Simulation summary

crystal	space group	system	functional	E − E(Pmm2 order, 60% unlike pairs) [meV/atom]
AlGaInN₃	Pmm2	Pmm2 ordering, 20% unlike pairs	r2SCAN	4.334